DFT (r2SCAN) gives HfZrSnS6 in #156 a density of 4.992 g/cm³, a mean distance to the nearest neighbour of 2.645 Å, a lattice constant a of 4.401 Å, a lattice constant c of 11.52 Å and a mean distance from the S site to its first shell of neighbours of 2.966 Å. DFT (r2SCAN) predicts that FeNiHf2O6 in #146 has a density of 8.282 g/cm³, a mean distance to the nearest neighbour of 2.033 Å, a lattice constant a of 5.310 Å, a lattice constant c of 13.98 Å and a mean distance from the Hf site to its 6 nearest neighbours of 2.088 Å.